DFT results

Within r2SCAN meta-GGA, a neutral Li_i center in Pb7S2Se3Te2 in P-1 (28-atom cell, from the pure elements) is found to have a formation enthalpy of -0.3 eV. Within DFT (PBEsol), HgCu4P2 in C2/m is found to have a D_calc of 7.213 g/cc, an average nearest-neighbor distance of 2.337 Å and an average distance between Hg and its 14 nearest neighbours of 3.618 Å. Within WC, a (100) slab of tantalum vanadium oxide TaVO5 in P4/n (6.8 Å film) (remark: doubtful: it includes the strain energy of another functional's geometry) is found to have a surface energy σ of 0.6 J m-2. A neutral O vacancy (site 2 of 3) in PbSnO3 in C2/c (40-atom cell, from the pure elements) was studied in r2SCAN meta-GGA, where its formation enthalpy equals 3.7 eV. the molybdenum aluminum germanide MoAlGe in Fmm2 was studied in r²SCAN+rVV10, where its density of electronic states g(E) within roughly 0.4 eV on either side of the Fermi level equals 0.566 states/eV per atom. Within HISS, PtSn2 in P21/c is found to have a density of electronic states g(E) within roughly 0.4 eV on either side of the Fermi level of 0.348 states/eV per atom. A neutral V_S center (site 2 of 7) in a sheet of Hf4S7Se (36-atom cell) was studied in HSE06 hybrid DFT, where its work function Φ equals 4.8 eV. A neutral vanadium antisite on the cobalt site in half-Heusler CoVGe (24-atom cell) was studied in HSE06 hybrid DFT, where its computed width of the largest electronic gap close to E_F equals 0.787 eV and its computed HOMO-LUMO gap equals 0.787 eV. Within HSE06 hybrid DFT, a (11-20) slab of AlInSbAs in P3m1 (8.6 Å film) is found to have a valence band maximum below the vacuum level of 5.5 eV. the Ag-Sn-Bi compound AgSnBi in I4mm was studied in r²SCAN+D3(BJ)-ATM, where its E_f equals 0.2 eV per atom. Hf3Ge2 in P4/mbm was studied in r2SCAN meta-GGA, where its E_f equals -0.8 eV per atom. The (100) surface of ErTiGe in P4/nmm (4.0 Å film) was studied in DFT-LDA, where its work function Φ equals 3.0 eV.